amorphous mixed oxide of indium, gallium and zinc in the atomic proportions 2:1:3, Ga atom (with a share of the trapped electrons; neighbours O at 1.80, 1.88 and 1.91 Å; nearest metal In at 2.87 Å; 1.67 Å from the defect) at an O vacancy (charge 0; the missing O was bonded to 2 In, 1 Ga and 1 Zn; nearest metals Ga at 1.7 Å, In at 2.1 Å, In at 2.4 Å, Zn at 2.7 Å and Zn at 2.9 Å); HSE06 on r2SCAN geometries (remark: such values missed their lab check; a learned potential made the glass; it may ionize in a larger cell); ⁷¹Ga C_Q -14.8 MHz; electric-field-gradient (EFG) asymmetry η 0.34
NiAl(110) slab with one Ir atom substituted at the Ni site 0.2 Å below its Al/Ni-terminated surface; r2SCAN+rVV10 on rescaled rev-vdW-DF2 geometries (remark: the same calculation in rev-vdW-DF2 missed its lab check on pure metals); ΔE for host + Ir(s) → host with Ir replacing one Ni + Ni(s, ferromagnetic) -0.74 eV; ΔE$_{seg}$ (this site minus the equivalent site at 4.2 Å depth) -0.21 eV
wurtzite GaN (P63mc), interstitial Ti, charge +3, spin 1/2, about Cs symmetry, nucleus: Ti with 6 N at 1.83 to 2.68 Å and 5 Ga at 2.46 to 2.58 Å, part of the defect and with the most spin; DD-PBE0 on HSE06 geometries (remark: not checked against measurements); C$_{Q}$(⁴⁷Ti) 23.0 MHz
the gas-phase dissociative ionization e⁻ + Ti(NCO)(OMe)3 → Ti(OMe)3 + NCO⁺ + 2 e⁻; r2SCAN-D4//ωB97X-D3(BJ) (remark: not checked against measurements); thermochemical threshold at 0 K 16.25 eV
amorphous SiO2 with 4.1 OH per nm², reaction [C5H9O2]* + Hf(NMe2)4 → NMe2* + [C5H9O2]Hf(NMe2)3 (Hf(NMe2)4 = tetrakis(dimethylamido)hafnium) at a full inhibitor layer of pivalic acid (bound by tBuCOOH + OH* → C5H9O2* + H2O; 2.8 per nm²), 1.45 nm² cell; HSE06-D3(BJ)//r2SCAN+rVV10 (remark: not checked against measurements; an unconfirmed saddle; one patch of a glass that a learned potential made; the slab has a lower form); apparent barrier (transition state vs. separated reactants) 1.05 eV; activation barrier relative to the adsorbed state 1.81 eV
amorphous HfO$_{2}$ surface with an OH density of 6.7 nm⁻², butylamine adsorbed, surface cell area 1.19 nm²; HSE06-D3(BJ)//r2SCAN+rVV10 (remark: not checked against measurements; one patch of a glass that a learned potential made); molecular adsorption energy (negative if bound) -1.57 eV
gas-phase reaction Si(CH2tBu)(NMe2)3 → Si(NMe2)3 + CH2tBu; a collision-limit estimate on r2SCAN-D4//PBE0-D3(BJ) (remark: not checked against measurements); log10 of the upper-bound first-order rate constant (s⁻¹) in the high-pressure limit at 200 °C -14.2; log10 of the upper-bound first-order rate constant (s⁻¹) in the high-pressure limit at 300 °C -7.9; log10 of the upper-bound first-order rate constant (s⁻¹) in the high-pressure limit at 400 °C -3.5
InAs (indium arsenide), Hf$_{\mathrm{In}}$; DD-RSH-CAM + a hydrogenic model with r2SCAN's band mass (remark: spin-orbit coupling matters here, and is left out; less sure for a partly filled d or f shell; this method missed its lab check); trap level E$_{t}$ − E$_{v}$ (0/+) 0.53 eV; trap depth E$_{c}$ − E$_{t}$ (0/+) 0.00 eV